First-principles data

Ag₂SiTe₃(100) [P2₁/c, monoclinic] (AgTe termination above Ag, from the bulk band edges) was studied in DFT-HSE06, where its electron affinity χ equals 4.14 eV. Sr₂MnO₄(100) [I4/mmm, tetragonal] (Sr₂MnO₄ termination above Sr₂MnO₄, from the bulk band edges) was studied in DFT-HSE06, where its electron affinity χ equals 2.77 eV. Al hopping between interstitial positions in GaN (gallium mononitride) (+3 charge state) was studied in DFT-r2SCAN (remark: this method missed its lab check), where its Em in the (0 0 1) plane equals 1.22 eV. A randomly mixed alloy of CuAlₓIn₁₋ₓSe₂ (x = 0.375) [I-42d, tetragonal] was studied in DFT-HSE06, where its computed band-gap energy (incl. SOC) equals 1.19 eV and its computed bandgap bowing coefficient b equals 0.44 eV. The (110) surface of Dy3InN [Pm-3m] (ending in 2 Dy over DyInN) was studied in DFT-r2SCAN, where its vacuum work function equals 2.80 eV. Within DFT-r2SCAN, Zr on In's site next to a vacancy of O in bixbyite In2O3 [Ia-3] is found to have a lowest energy found at a separation of 4.78 Å relative to the nearest-neighbor pair (charge state +3) of -0.44 eV and a lowest energy found at a separation of 4.98 Å relative to the nearest-neighbor pair (charge state +3) of -0.41 eV. A dilute Bi impurity in Co₂Al₉ [P2₁/c, monoclinic] was studied in DFT-r2SCAN (remark: it replaces Al; with a chemical potential of -0.06 eV for the replaced atom), where its E_sol relative to the pure solute element equals 1.71 eV. NbRh₂(131) [Cmmm, orthorhombic] (Nb termination above 4 Rh) was studied in DFT-r2SCAN, where its vacuum work function equals 4.84 eV.